a vacuum-separated ZrO2 (011) slab containing 12 cation planes and constructed from the non-centrosymmetric orthorhombic structure (space group Pca2_1) (without surface passivation, polar axis along [001]) was studied in LDA on r2SCAN+rVV10 geometries (remark: not checked against measurements; it may have no barrier to the lower form; only metastable), where its difference in vacuum energy level, positively poled face minus negatively poled face equals -2.08 eV.

Within r2SCAN+rVV10, a free-standing (101) film of 8 cation layers cut from polar orthorhombic (Pca21) HfO2 (polar axis c, with 3 HF taken up on each face per 36 Å² cell) (remark: not checked against measurements; it may have no barrier to the lower form; sensitive to the arrangement of H; only metastable) is found to have a difference in vacuum energy level, positively poled face minus negatively poled face of -2.46 eV.

a vacuum-separated Hf0.5Zr0.5O2 (101) slab containing 8 cation planes and constructed from the non-centrosymmetric orthorhombic structure (space group Pca2_1) (P ∥ c, alternating Hf/Zr planes, 1 HF(ads)/37 Å² on each face) was studied in r2SCAN on r2SCAN+rVV10 geometries (remark: not checked against measurements; it may have no barrier to the lower form; sensitive to the arrangement of H; only metastable), where its difference in vacuum energy level, positively poled face minus negatively poled face equals -2.22 eV.

the 6-cation-layer free-standing (0001) slab of hexagonal wurtzite GaN (P63mc) (2×2 slab, Cl⁻ on the positive side and H⁺ on the negative side, each at a coverage of 4 per 35 Å²) was studied in PBEsol on r2SCAN+rVV10 geometries (remark: not checked against measurements; the relaxation didn't fully converge; unsure, as the film's gap is nearly or fully closed in r2SCAN+rVV10; sensitive to the arrangement of H), where its difference in vacuum energy level, positively poled face minus negatively poled face equals 4.59 eV.

the 6-cation-layer free-standing (0001) slab of hexagonal wurtzite ZnO (P63mc) (without adsorbed species) was studied in LDA on r2SCAN+rVV10 geometries (remark: not checked against measurements; the relaxation didn't fully converge; unsure, as the film's gap is nearly or fully closed in r2SCAN+rVV10; it may have no barrier to the lower form; only metastable), where its difference in vacuum energy level, positively poled face minus negatively poled face equals -3.82 eV.